Computed values

Task: estimate the r2SCAN+U result for NiRhO2 [Pmmm].
Answer: ħω_p (intraband, unscreened) 4.10 eV, smallest principal Drude plasma energy ħω_p 1.84 eV, lowest volume plasmon energy Ep 4.79 eV, width of the transparency window above the plasmon 0.00 eV, solar absorptance of an opaque sample 56 % and visible light transmission (VLT) through a 10 nm film 45 %

Task: estimate the DFT-r2SCAN result for Sc2Pt2Ga [C2/c].
Answer: ħω_p (intraband, unscreened) 2.99 eV, smallest principal Drude plasma energy ħω_p 2.21 eV, lowest volume plasmon energy Ep 12.62 eV, localised surface plasmon Q factor (−ε1/ε2) for 633 nm light 0.13, solar absorptance of an opaque sample 43 % and visible light transmission (VLT) through a 10 nm film 31 %

Task: estimate the DFT-r2SCAN result for LaCuGeN [P4/nmm].
Answer: ħω_p (intraband, unscreened) 4.37 eV, smallest principal Drude plasma energy ħω_p 2.20 eV, lowest volume plasmon energy Ep 13.33 eV, solar absorptance of an opaque sample 54 %, visible light transmission (VLT) through a 10 nm film 51 % and hyperbolic bandwidth 0.43 eV

Task: estimate the DFT-r2SCAN result for Ag5SeF2 [Cm].
Answer: ħω_p (intraband, unscreened) 2.75 eV, smallest principal Drude plasma energy ħω_p 1.97 eV, lowest volume plasmon energy Ep 0.95 eV, interband absorption edge 1.05 eV, width of the transparency window above the plasmon 0.11 eV and solar absorptance of an opaque sample 66 %

Q: What does DFT-r2SCAN give for La2RhZn6 [P-3m1]?
A: The ħω_p (intraband, unscreened) is 3.72 eV, the lowest volume plasmon energy Ep is 12.50 eV, the localised surface plasmon Q factor (−ε1/ε2) for 633 nm light is 0.27, the solar absorptance of an opaque sample is 37 %, the visible light transmission (VLT) through a 10 nm film is 22 % and the hyperbolic bandwidth is 0.00 eV.

Q: What does DFT-r2SCAN give for Ca2CuZn4Ga3 [P-4m2]?
A: The ħω_p (intraband, unscreened) is 5.89 eV, the smallest principal Drude plasma energy ħω_p is 5.38 eV, the lowest volume plasmon energy Ep is 12.89 eV, the localised surface plasmon Q factor (−ε1/ε2) for 633 nm light is 0.50, the solar absorptance of an opaque sample is 32 % and the visible light transmission (VLT) through a 10 nm film is 30 %.

Task: estimate the DFT-r2SCAN result for LaPd2Zn10 [Fmmm].
Answer: ħω_p (intraband, unscreened) 5.10 eV, smallest principal Drude plasma energy ħω_p 4.77 eV, lowest volume plasmon energy Ep 11.98 eV, localised surface plasmon Q factor (−ε1/ε2) for 633 nm light 0.71, solar absorptance of an opaque sample 27 % and visible light transmission (VLT) through a 10 nm film 24 %

Q: What does DFT-r2SCAN give for L12 MnPt3?
A: The ħω_p (intraband, unscreened) is 6.28 eV, the localised surface plasmon Q factor (−ε1/ε2) for 633 nm light is 0.17, the solar absorptance of an opaque sample is 35 %, the visible light transmission (VLT) through a 10 nm film is 19 % and the average interband ε₂ between 800 and 2500 nm is 36.